Al3Zr (I4/mmm), Zr-on-Al antisite defect (Zr_{Al}), DO23 phase, 4-fold site with 4mm symmetry by RPBE + dilute-defect thermodynamics (remark: not checked against measurements) -> effective defect formation energy E_f,eff from the local Arrhenius slope of concentration at 300 °C, stoichiometric compound 1.43 eV, apparent activation energy of defect formation at 300 °C for a 0.2 at.% Al excess 3.28 eV, apparent activation energy of defect formation at 300 °C for a 0.2 at.% Zr excess 0.00 eV
CoSi (P213), Si vacancy by PBEsol + dilute-defect thermodynamics (remark: the same calculation in r2SCAN missed its lab check on diffusion in compounds) -> effective defect formation energy E_f,eff from the local Arrhenius slope of concentration at 300 °C, stoichiometric compound 1.92 eV, apparent activation energy of defect formation at 300 °C for a 0.2 at.% Co excess 1.24 eV, apparent activation energy of defect formation at 300 °C for a 0.2 at.% Si excess 3.27 eV
Pt2Al3 (P-3m1), Al vacancy, site of multiplicity 2 and symmetry 3m. by r²SCAN + dilute-defect thermodynamics (remark: this method missed its lab check on diffusion in compounds) -> effective defect formation energy E_f,eff from the local Arrhenius slope of concentration at 300 °C, stoichiometric compound 2.16 eV, apparent activation energy of defect formation at 300 °C for a 0.2 at.% Al excess 2.90 eV, apparent activation energy of defect formation at 300 °C for a 0.2 at.% Pt excess 1.17 eV
LaSi2 (I4_1/amd), Si-on-La antisite defect (Si_{La}) by r²SCAN + dilute-defect thermodynamics (remark: not checked against measurements) -> effective defect formation energy E_f,eff from the local Arrhenius slope of concentration at 300 °C, stoichiometric compound 1.50 eV, apparent activation energy of defect formation at 300 °C for a 0.2 at.% La excess 3.76 eV, apparent activation energy of defect formation at 300 °C for a 0.2 at.% Si excess 0.36 eV